First-principles data

At the DFT (r2SCAN) level, CdPd6Rh4Si5 [Pm, no. 6] shows a volume of 14.3 A^3/atom. According to DFT (r2SCAN), Ti3O2 [R-3c] has a volume of 11.1 A^3/atom. At the DFT (r2SCAN) level, In4Na12K4GeTe12 [I23, no. 197] shows a volume of 32.4 A^3/atom. According to DFT (LDA), NbB2 [I41/amd] has a volume of 8.9 A^3/atom. According to DFT (r2SCAN), Sc4AsSe3 [I4/mmm, no. 139] has a volume of 20.4 A^3/atom. At the DFT (r2SCAN) level, BSb3N [P-3] shows a volume of 23.2 A^3/atom. At the DFT (r2SCAN) level, Hg2Mg3Sr [P6/mmm, no. 191] shows a volume of 25.5 A^3/atom. According to hybrid DFT (HSE06), BeZn2Se2Br2 [P-4m2, no. 115] has a volume of 33.8 A^3/atom.